Simulation summary

* gas-phase reaction CoCp(cod) + NH3 → Co(NH2)(cod) + CpH, cod: 1,5-cyclooctadiene: transition-state theory on r²SCAN-D4//PBE0-D3(BJ) (remark: not checked against measurements; the saddle lies below the separated products; a ground state's spin is unsure; the products need a change of spin; the barrier from the reactants' complex may be much higher) log10 of the rate per molecule in s⁻¹ under 100 Pa of the co-reactant (200 °C) -19.3, log10 of the rate per molecule in s⁻¹ under 100 Pa of the co-reactant (300 °C) -15.5, log10 of the rate per molecule in s⁻¹ under 100 Pa of the co-reactant (400 °C) -12.8
* gas-phase reaction SiH2Br2 + HF → SiH2FBr + HBr: transition-state theory on PBE0-D3(BJ) (remark: not checked against measurements; the barrier from the reactants' complex may be much higher) log10 of the rate per molecule in s⁻¹ under 100 Pa of the co-reactant (200 °C) -7.4, log10 of the rate per molecule in s⁻¹ under 100 Pa of the co-reactant (300 °C) -5.5, log10 of the rate per molecule in s⁻¹ under 100 Pa of the co-reactant (400 °C) -4.2
* gas-phase reaction TaH5 + H2S → TaH4(SH) + H2: transition-state theory on r²SCAN-D4//PBE0-D3(BJ) (remark: not checked against measurements; the reactants first form a complex; the barrier from the reactants' complex may be much higher) log10 of the rate per molecule in s⁻¹ under 100 Pa of the co-reactant (200 °C) 6.5, log10 of the rate per molecule in s⁻¹ under 100 Pa of the co-reactant (300 °C) 5.9, log10 of the rate per molecule in s⁻¹ under 100 Pa of the co-reactant (400 °C) 5.5
* gas-phase reaction Si2H6 + H2O → SiH2(SiH3)(OH) + H2: transition-state theory on ωB97M-V//PBE0-D3(BJ) (remark: not checked against measurements; the barrier from the reactants' complex may be much higher) log10 of the rate per molecule in s⁻¹ under 100 Pa of the co-reactant (200 °C) -13.4, log10 of the rate per molecule in s⁻¹ under 100 Pa of the co-reactant (300 °C) -10.5, log10 of the rate per molecule in s⁻¹ under 100 Pa of the co-reactant (400 °C) -8.4